Calculated properties

triclinic C13H9AuCl3N [P-1] was studied in DFT (r2SCAN), where its r2SCAN gap without the coupling equals 1.40 eV.

Within DFT (r2SCAN), monoclinic C8H16N6NiO4 [P2_1/c] is found to have a r2SCAN gap without the coupling of 2.35 eV.

Within DFT (r2SCAN), monoclinic Hf2N2O [C2/c] is found to have a r2SCAN gap without the coupling of 2.61 eV.

full-Heusler Ru2SnTi was studied in DFT (r2SCAN), where its r2SCAN gap without the coupling equals 0.14 eV.

Within DFT (r2SCAN), trigonal Ni2S3Tl [P-3m1] is found to have a r2SCAN gap without the coupling of 0.46 eV.

monoclinic Cl6NaRb2Y [P2_1/c] was studied in DFT (r2SCAN), where its r2SCAN gap without the coupling equals 5.81 eV.

KNa2IrN2 [Pnnm] was studied in DFT (r2SCAN), where its r2SCAN gap without the coupling equals 2.54 eV.

BaMgTe2O7 [Ama2] was studied in DFT (r2SCAN), where its r2SCAN gap without the coupling equals 2.75 eV.

Within DFT (r2SCAN), monoclinic UO2(C2O4)·3H2O [P2_1/c] is found to have a r2SCAN gap without the coupling of 2.53 eV.

chalcopyrite AlAs2In was studied in DFT (r2SCAN), where its r2SCAN gap without the coupling equals 1.37 eV.

monoclinic AtCdSb [P2_1/m] was studied in DFT (r2SCAN), where its r2SCAN gap without the coupling equals 0.43 eV.

Within DFT (r2SCAN), orthorhombic CuKLa2S4 [Cmcm] is found to have a r2SCAN gap without the coupling of 1.30 eV.

Within DFT (r2SCAN), monoclinic AtO8S2Tl [C2/m] is found to have a r2SCAN gap without the coupling of 3.01 eV.

monoclinic BrF5K6 [C2/m] was studied in DFT (r2SCAN), where its r2SCAN gap without the coupling equals 5.75 eV.

monoclinic Ge3Na2P3 [C2/m] was studied in DFT (r2SCAN), where its r2SCAN gap without the coupling equals 1.39 eV.

Ag2GaAlS4 [I-4] was studied in DFT (r2SCAN), where its r2SCAN gap without the coupling equals 2.05 eV.

Within DFT (r2SCAN), trigonal AsCl6HgK [P312] is found to have a r2SCAN gap without the coupling of 3.01 eV.

Within DFT (r2SCAN), tetragonal As2O8ScY [I-4m2] is found to have a r2SCAN gap without the coupling of 4.65 eV.

monoclinic CuKO6P2 [C2/c] was studied in DFT (r2SCAN), where its r2SCAN gap without the coupling equals 3.20 eV.

monoclinic NiS4Zr2 [Cm] was studied in DFT (r2SCAN), where its r2SCAN gap without the coupling equals 0.18 eV.

Within DFT (r2SCAN), monoclinic CuGaTe3Zr [P2_1/m] is found to have a r2SCAN gap without the coupling of 0.07 eV.

rhombohedral Ba2BiGaO6 [R-3m] was studied in DFT (r2SCAN), where its r2SCAN gap without the coupling equals 1.03 eV.

orthorhombic AlHS [Pnnm] was studied in DFT (r2SCAN), where its r2SCAN gap without the coupling equals 3.84 eV.

trigonal CeF6Na2 [P321] was studied in DFT (r2SCAN), where its r2SCAN gap without the coupling equals 2.70 eV.

tetragonal BiCu2GaSe4 [I-42m] was studied in DFT (r2SCAN), where its r2SCAN gap without the coupling equals 0.45 eV.

Al2AsSe4 [P4/nnc] was studied in DFT (r2SCAN), where its r2SCAN gap without the coupling equals 2.02 eV.

triclinic C6H7ClN2O2 [P-1] was studied in DFT (r2SCAN), where its r2SCAN gap without the coupling equals 3.23 eV.

Within DFT (r2SCAN), monoclinic CaF12Sb2 [C2] is found to have a r2SCAN gap without the coupling of 5.75 eV.

Within DFT (r2SCAN), tetragonal BrCl14P3 [I4/m] is found to have a r2SCAN gap without the coupling of 2.14 eV.

monoclinic GaRb3Se3 [C2/m] was studied in DFT (r2SCAN), where its r2SCAN gap without the coupling equals 2.60 eV.

Within DFT (r2SCAN), orthorhombic PtRb2SSe [Imm2] is found to have a r2SCAN gap without the coupling of 1.39 eV.

glaserite-type LuO8Rb3V2 was studied in DFT (r2SCAN), where its r2SCAN gap without the coupling equals 3.81 eV.